First-principles data

Calculations on MgZn3Cd2O6 (Cm, No. 8) ((100) plane strained biaxially by +2%, remaining dimensions unchanged) with GGA-PBE (remark: doubtful) yield an E_strained − E_unstrained of 7.528 meV per atom.
With SevenNet-0 (machine-learned potential), we obtain for AgCu2Ti (F-43m, No. 216) an elastic modulus C11 of 104.2 GPa, an elastic modulus C12 of 130.6 GPa and an elastic modulus C44 of 21.22 GPa.
With GGA-PBE, we obtain for GeSi5N8 (R-3m, No. 166) (under 3 GPa) an atomic volume of 9 A^3/atom.
With r²SCAN, we obtain for FeMn3Te4 (C2/m, No. 12) (remark: doubtful: it includes the strain energy of another functional's geometry) an enthalpy of formation of -0.4 eV atom⁻¹.